First-principles data

Q: What does HSE06+D3(BJ) give for a neutral V-on-W antisite (site 1 of 2) in W2VReS8 (Pmm2) (24-atom cell)?
A: The calculated widest gap near the Fermi level is 0.506 eV and the calculated gap between filled and empty levels is 0.000 eV.

Q: What does hybrid DFT (HSE06) give for iron incorporated on the mercury sublattice (Fe$_{\mathrm{Hg}}$) in HgTe (#154) (on 1 of 12 sublattice sites)?
A: The calculated widest gap near the Fermi level is 1.238 eV, the calculated gap between filled and empty levels is 1.238 eV, the net spin moment of the cell is 4 μB and the largest spin moment on one atom is 3.634 μB.
In experiments on undoped HgTe (phase not stated), the band gap is 0.0 eV (zero-gap material).

Task: estimate the hybrid DFT (HSE06) result for Ga$_{2}$Ca$_{3}$O$_{6}$ (#139).
Answer: calculated widest gap near the Fermi level 3.285 eV and calculated gap between filled and empty levels 3.285 eV

Q: What does HSE03 give for tellurium incorporated on the chlorine sublattice (Te$_{\mathrm{Cl}}$) in a sheet of HfS$_{2}$Cl$_{2}$ (on 1 of 12 sublattice sites)?
A: The calculated widest gap near the Fermi level is 1.386 eV, the calculated gap between filled and empty levels is 1.386 eV, the net spin moment of the cell is 1 μB and the largest spin moment on one atom is 0.585 μB.

Task: estimate the hybrid DFT (HSE06) result for indium incorporated on the mercury sublattice (In$_{\mathrm{Hg}}$) (site 2 of 4) in Hg$_{4}$Cd$_{2}$MgTe$_{7}$ (#1) (on 1 of 8 sublattice sites).
Answer: calculated widest gap near the Fermi level 0.640 eV and calculated gap between filled and empty levels 0.000 eV

Task: estimate the r²SCAN+D3(BJ) result for Cd$_{2}$MgSe$_{3}$ (#1).
Answer: calculated widest gap near the Fermi level 1.585 eV and calculated gap between filled and empty levels 1.585 eV

Task: estimate the hybrid DFT (HSE06) result for a neutral S interstitial in W3MoS5Te3 (Pm) (24-atom cell).
Answer: calculated widest gap near the Fermi level 0.218 eV and calculated gap between filled and empty levels 0.218 eV

Q: What does hybrid DFT (HSE06) give for selenium incorporated on the tin sublattice (Se$_{\mathrm{Sn}}$) in Sn$_{6}$SiO$_{8}$ (#119) (on 1 of 12 sublattice sites)?
A: The calculated widest gap near the Fermi level is 1.803 eV and the calculated gap between filled and empty levels is 1.803 eV.